Simulation summary

- (101) surface of α-cristobalite SiO2 with 4.9 Q³ silanols/nm², band of the antisymmetric La-O stretch of OH bonded to La (one mode per cell) at the reacting site before the step La-O-H* + Hf(NMe2)4 → La-O-Hf(NMe2)3* + HNMe2 (earlier: LaCp3 binds at O-H and loses Cp as CpH, then H2O replaces the grafted group's Cp with OH, releasing CpH (twice)), 1.6 nm² per periodic cell: rev-vdW-DF2 (remark: other bonds also changed, which the equation doesn't show) average length of the stretching bonds 2.232 Å
- surface-hydroxylated α-Al2O3(0001) with bridge-bonded OH at an areal density of 15.3 nm⁻², band of the symmetric Hf-O stretch of O bonded to two Al and Hf (mixed with the skeletal bend at Al bonded to six O; symmetric Al-O stretch of O bonded to two Al and Hf; one mode per cell) at the reacting site after the step O-H* + (O)2HfCl2* → (O)3HfCl* + HCl (earlier: HfCl4 binds at O-H and loses Cl as HCl, then the grafted group loses Cl as HCl to another O-H), 1.4 nm² per periodic cell: rev-vdW-DF2 (remark: the product may have lower forms) average length of the stretching bonds 1.918 Å
- Si(100)-(2×1), with one OH and one H on each dimer, and every OH on the same side of the row, band of the Si-O stretch of O bonded to Mo and Si (mixed with the antisymmetric Mo-O stretch of O bonded to Mo and Si; the lower in wavenumber of 2 such; one mode per cell) at the reacting site after the step O-H* + O-MoO2Cl* → (O)2MoO2* + HCl (earlier: MoO2Cl2 binds at O-H and loses Cl as HCl), 1.2 nm² cell: PBEsol (remark: the product may have lower forms) average length of the stretching bonds 1.698 Å
- amorphous InGaZnO4 with 6.9 OH per nm², band of the O-H stretch of weakly hydrogen-bonded OH bonded to Ga (one mode per cell) at the reacting site after the step O-HfCl3* + H2O → O-HfCl2(OH)* + HCl (earlier: HfCl4 binds at O-H and loses Cl as HCl), 1.2 nm² cell: r²SCAN+rVV10 (remark: one small patch, and a learned potential made the glass; other bonds also changed, which the equation doesn't show; the product may have lower forms) average length of the stretching bonds 0.968 Å, Cartesian harmonic force constant k coupling the two atoms along their bond 46.8 eV/Å², length of the H···Cl hydrogen bond 2.38 Å
- β-Si3N4(0001) with 6.0 NH2 and 6.0 NH per nm², band of the antisymmetric Mo-F stretch of F bonded to Mo (mixed with the motion of the slab's own bonds; 2 modes per cell) at the reacting site after the step N-H* + MoF6 → N-MoF5* + HF, 1.5 nm² cell: rev-vdW-DF2 (remark: other bonds also changed, which the equation doesn't show; the product may have lower forms) average length of the stretching bonds 1.909 Å
- hydroxylated (001) surface of monoclinic HfO2 with 7.6 bridging OH groups per nm², band of the antisymmetric Hf-O stretch of OH bonded to two Hf (4 modes per cell) at the reacting site after the step O-H* + MoO2Cl2 → O-MoO2Cl* + HCl, 1.1 nm² per periodic cell: rev-vdW-DF2 (remark: the product may have lower forms) average length of the stretching bonds 2.119 Å